Simulation summary

Rb2Cr2O7 [P-1]
functional: HSE06 hybrid DFT
calculated least direct gap: 4.23 eV
calculated band gap with spin-orbit coupling: 4.20 eV

Sr2Ag2SbP [P-6m2]
functional: HSE06 hybrid DFT
calculated least direct gap: 0.30 eV
calculated band gap with spin-orbit coupling: 0.15 eV
calculated least direct gap with spin-orbit coupling: 0.15 eV

MnHfSe3 [Ama2]
functional: HSE06 hybrid DFT
calculated least direct gap: 1.52 eV
calculated band gap with spin-orbit coupling: 1.52 eV

C8H16N2O8S2 [P-1]
functional: HSE06 hybrid DFT
calculated least direct gap: 4.74 eV
calculated band gap with spin-orbit coupling: 4.72 eV

PdBr4Cl [P-1]
functional: r2SCAN+rVV10
calculated least direct gap: 0.64 eV

Cs4GaBr7 [C2]
functional: r2SCAN+rVV10
calculated least direct gap: 2.97 eV

Rb2SiTe2Se [C2/m]
functional: HSE06 hybrid DFT
calculated least direct gap: 2.28 eV
calculated band gap with spin-orbit coupling: 2.19 eV
calculated least direct gap with spin-orbit coupling: 2.19 eV

Ba2EuBiO6 [P-1]
functional: HSE06 hybrid DFT
calculated least direct gap: 3.62 eV

Pd(SO4)2 [C2/m]
functional: GW (G₀W₀@r2SCAN)
calculated least direct gap: 3.60 eV
quasiparticle weight at valence top: 0.71
quasiparticle weight at conduction bottom: 0.73
calculated band gap with spin-orbit coupling: 3.38 eV
calculated least direct gap with spin-orbit coupling: 3.61 eV

YInSe3 [R3m]
functional: HSE06 hybrid DFT
calculated least direct gap: 1.46 eV
calculated band gap with spin-orbit coupling: 1.31 eV
calculated least direct gap with spin-orbit coupling: 1.31 eV

Pr3Mn2Sb3O14 [R-3m]
functional: r2SCAN+U
remark: 4f levels left out
calculated least direct gap: 1.53 eV
calculated band gap with spin-orbit coupling: 1.51 eV

CsSrAsS4 [P21/m]
functional: HSE06 hybrid DFT
calculated least direct gap: 3.17 eV
calculated band gap with spin-orbit coupling: 3.17 eV